DFT results

The (112̄0) surface of trigonal Ag₂Al₇ in P3̄1m was studied in DFT (r2SCAN), where its work function equals 4.39 eV.
The (112) surface of tetragonal Al₁₂CdNi₃Zn₂ in I4₁/amd (no spin) was studied in DFT (r2SCAN), where its work function equals 4.21 eV.
The (111) surface of cubic Co₃CuN in Pm3̄m was studied in DFT (r2SCAN), where its work function equals 5.29 eV.
The (112̄6) surface of rhombohedral AgTe₃ in R3̄m was studied in DFT (r2SCAN), where its work function equals 4.84 eV.
The (110) surface of cubic Cu₃LaO₄ in Pm3̄n was studied in DFT (r2SCAN), where its work function equals 5.20 eV.
Within r2SCAN+rVV10, the (101) surface of Nd2BiO2 in I4/mmm is found to have a work function of 3.90 eV.
Within DFT (r2SCAN), the (211) surface of Rh2Zr2O7 in Fd-3m is found to have a work function of 4.98 eV.
The (101̄0) surface of hexagonal C₂NSc₂W in P6₃/mmc was studied in DFT (r2SCAN), where its work function equals 3.65 eV.
The (100) surface of Cu3Al in C2/m was studied in DFT (r2SCAN), where its work function equals 4.89 eV.
The (102) surface of monoclinic CoFeGe₂ in P2₁ was studied in DFT (r2SCAN), where its work function equals 4.42 eV.
Within DFT (r2SCAN), the (213) surface of tetragonal Cu₃Ge in I4/mmm is found to have a work function of 4.59 eV. In the lab, Cu3Ge (Pmmn) shows a work function of 4.47 eV (epitaxial film on sapphire, average value, Kelvin probe force microscopy).
Within DFT (r2SCAN), the (100) surface of CoO2 in Pnnm is found to have a work function of 7.31 eV.
Within DFT (r2SCAN), the (111) surface of monoclinic B₅ThY in P2₁/c is found to have a work function of 2.57 eV.
The (001) surface of tetragonal BCr (no spin) was studied in DFT (PBEsol), where its work function equals 4.28 eV. When BCr (Cmcm) is measured, the work function is 3.03 eV (298 K).
The (001) surface of orthorhombic AuBi₂O₇Pt in Imma was studied in DFT (r2SCAN), where its work function equals 4.93 eV.
The (001) surface of layered perovskite Sr2RuO4 in I4/mmm was studied in DFT (r2SCAN), where its work function equals 2.39 eV.
Within DFT (r2SCAN), the (01-15) surface of Ca2MgPd3 in R-3m is found to have a work function of 3.31 eV.
The (10-10) surface of Au2In3 in P63/mmc was studied in DFT (r2SCAN), where its work function equals 4.04 eV.
The (111) surface of orthorhombic Ge₂Nb in Fddd was studied in DFT (r2SCAN), where its work function equals 4.58 eV.
Within DFT (r2SCAN), the (11-23) surface of Hf3O in R-3c is found to have a work function of 3.88 eV.
Within DFT (PBEsol), the (011̄8) surface of rhombohedral Cu₃Ir₂ in R3̄m is found to have a work function of 5.03 eV.
Within DFT (r2SCAN), the (105) surface of tetragonal AlRe₂ in I4/mmm is found to have a work function of 4.57 eV.
Within DFT (r2SCAN), the (0001) surface of hexagonal Nb₃O₆Y in P6₃22 is found to have a work function of 2.86 eV.
Within DFT (r2SCAN), the (211) surface of tetragonal Cd₄GaHg₂Li in I4/mcm is found to have a work function of 3.96 eV.